r2SCAN meta-GGA run on AlMn₂Ag₂S₆ (space group C2/m) finished: field gradient Vzz (Al) = 0.17 ×10²¹ V/m², field gradient's asymmetry (Al) = 0.32, quadrupole coupling size (Al) = 0.605 MHz, highest NQR line (Al) = 0.178 MHz
r2SCAN+rVV10 run on Mg₂CaAt₆ (space group C2/m) finished: field gradient Vzz (Ca) = -0.42 ×10²¹ V/m², field gradient's asymmetry (Ca) = 0.16, quadrupole coupling size (Ca) = 0.413 MHz, highest NQR line (Ca) = 0.088 MHz, field gradient Vzz (Mg) = -0.073 ×10²¹ V/m², field gradient's asymmetry (Mg) = 0.93
r2SCAN meta-GGA run on AuLa₄Ge (space group Pnma) finished: field gradient Vzz (Ge) = 2.56 ×10²¹ V/m², field gradient's asymmetry (Ge) = 0.40, quadrupole coupling size (Ge) = 12.1 MHz, highest NQR line (Ge) = 2.00 MHz
r2SCAN meta-GGA run on Sr2Mg4AlSn3 (space group P-4m2) finished: field gradient Vzz (Sr) = 2.04 ×10²¹ V/m², field gradient's asymmetry (Sr) = 0.53, quadrupole coupling size (Sr) = 15.0 MHz, highest NQR line (Sr) = 2.45 MHz, field gradient Vzz (Al) = -3.55 ×10²¹ V/m², field gradient's asymmetry (Al) = 0.00
r2SCAN meta-GGA run on Rh2TaIn (space group I4/mmm) finished: field gradient Vzz (Rh) = -4.32 ×10²¹ V/m², field gradient's asymmetry (Rh) = 0.00, field gradient Vzz (Ta) = -3.43 ×10²¹ V/m², field gradient's asymmetry (Ta) = 0.00, quadrupole coupling size (Ta) = 263 MHz, highest NQR line (Ta) = 56.3 MHz
r2SCAN meta-GGA run on ZnMoN2 (space group P63mc) finished: field gradient Vzz (Zn) = -11.9 ×10²¹ V/m², field gradient's asymmetry (Zn) = 0.00, quadrupole coupling size (Zn) = 35.2 MHz, highest NQR line (Zn) = 10.6 MHz, field gradient Vzz (Mo) = -4.02 ×10²¹ V/m², field gradient's asymmetry (Mo) = 0.00
r2SCAN meta-GGA run on ZrW₂O₈ (zirconium tungstate) (space group P2₁3) finished: field gradient Vzz (Zr) = 2.80 ×10²¹ V/m², field gradient's asymmetry (Zr) = 0.00, quadrupole coupling size (Zr) = 11.9 MHz, highest NQR line (Zr) = 3.58 MHz
r2SCAN+rVV10 run on CeLi₂Cs₂S₄ (space group C2/m) finished: field gradient Vzz (Cs) = -7.58 ×10²¹ V/m², field gradient's asymmetry (Cs) = 0.02, quadrupole coupling size (Cs) = 0.629 MHz, highest NQR line (Cs) = 0.135 MHz, field gradient Vzz (Li) = -0.06 ×10²¹ V/m², field gradient's asymmetry (Li) = 0.97
r2SCAN meta-GGA run on Sr2PtGa3 (space group P-6m2) finished: field gradient Vzz (Sr) = -3.32 ×10²¹ V/m², field gradient's asymmetry (Sr) = 0.00, quadrupole coupling size (Sr) = 24.5 MHz, highest NQR line (Sr) = 4.08 MHz
r2SCAN meta-GGA run on Ga₂Pd₂TiMg (space group P3̄m1) finished: field gradient Vzz (Mg) = -1.18 ×10²¹ V/m², field gradient's asymmetry (Mg) = 0.00, quadrupole coupling size (Mg) = 5.69 MHz, highest NQR line (Mg) = 1.71 MHz, field gradient Vzz (Ti) = -1.12 ×10²¹ V/m², field gradient's asymmetry (Ti) = 0.00
r2SCAN meta-GGA run on SrBi₂Ta₂O₉ (strontium bismuth tantalate) (space group Aea2) finished: field gradient Vzz (Sr) = -0.48 ×10²¹ V/m², field gradient's asymmetry (Sr) = 0.72, quadrupole coupling size (Sr) = 3.51 MHz, highest NQR line (Sr) = 0.560 MHz, field gradient Vzz (Bi) = -52.9 ×10²¹ V/m², field gradient's asymmetry (Bi) = 0.28
r2SCAN+rVV10 run on C₁₆H₁₂BrNO₂ (space group P1̄) finished: field gradient Vzz (N) = -8.64 ×10²¹ V/m², field gradient's asymmetry (N) = 0.09, quadrupole coupling size (N) = 4.27 MHz, highest NQR line (N) = 3.30 MHz, field gradient Vzz (Br) = 82.5 ×10²¹ V/m², field gradient's asymmetry (Br) = 0.08
r2SCAN+U+rVV10 run on FeSrCl₄ (space group I4₁22) finished: field gradient Vzz (Cl) = 7.39 ×10²¹ V/m², field gradient's asymmetry (Cl) = 0.51, quadrupole coupling size (Cl) = 14.6 MHz, highest NQR line (Cl) = 7.60 MHz
r2SCAN meta-GGA run on MgAcH₅ (space group Cmcm) finished: field gradient Vzz (Ac) = -15.8 ×10²¹ V/m², field gradient's asymmetry (Ac) = 0.52, field gradient Vzz (Mg) = 0.91 ×10²¹ V/m², field gradient's asymmetry (Mg) = 0.89, quadrupole coupling size (Mg) = 4.36 MHz, highest NQR line (Mg) = 1.18 MHz
r2SCAN meta-GGA run on Bi6Ti3MoO18 (space group P1) finished: field gradient Vzz (Mo) = 5.64 ×10²¹ V/m², field gradient's asymmetry (Mo) = 0.63, quadrupole coupling size (Mo) = 3.00 MHz, highest NQR line (Mo) = 0.843 MHz
r2SCAN meta-GGA run on LaZn2P2 (space group P-3m1) finished: field gradient Vzz (La) = -1.54 ×10²¹ V/m², field gradient's asymmetry (La) = 0.00, quadrupole coupling size (La) = 7.65 MHz, highest NQR line (La) = 1.64 MHz, field gradient Vzz (Zn) = 0.26 ×10²¹ V/m², field gradient's asymmetry (Zn) = 0.00